Calculated properties

## amorphous InGaZnO₄ (a-InGaZnO₄), In atom (with a share of the trapped electrons; neighbours O at 2.32, 2.37 and 2.51 Å; nearest metal Zn at 3.05 Å; 3.56 Å from the defect) at interstitial H (charge -1; as a hydroxyl; nearest metals Ga at 2.4 Å, In at 2.6 Å, Ga at 2.7 Å, Zn at 2.8 Å and In at 3.3 Å)
DFT (r2SCAN) results
remark: not checked against measurements; a learned potential made the glass; it may ionize in a larger cell; metals trap two of the electrons, and in HSE06 such forms are almost never as stable as charge +1; without the cell's charged background, about 0.2 eV higher per unit of positive charge; with the core hole its sign may differ
In 1s XPS binding energy shift (initial-state approximation) referenced to the mean of all In sites in the defect-free film: 0.28 eV
initial-state In 1s core-level shift (CLS) from the same atom's binding energy in the pristine structure: -0.37 eV

## amorphous 5:1:6 indium-gallium-zinc oxide, In atom (bonded to 5 O; 3.25 Å from the defect) at an O vacancy holding two H (charge +2; as one H on metal and a hydroxyl; the missing O was bonded to 1 In, 1 Ga and 1 Zn; nearest metals Zn at 1.7 Å, Ga at 2.0 Å, In at 2.8 Å, Zn at 3.3 Å and Zn at 3.3 Å)
DFT (r2SCAN) results
remark: not checked against measurements; a learned potential made the glass; without the cell's charged background, about 0.2 eV higher per unit of positive charge; with the core hole its sign may differ
In 1s XPS binding energy shift (initial-state approximation) referenced to the mean of all In sites in the defect-free film: -0.15 eV
initial-state In 1s core-level shift (CLS) from the same atom's binding energy in the pristine structure: 0.17 eV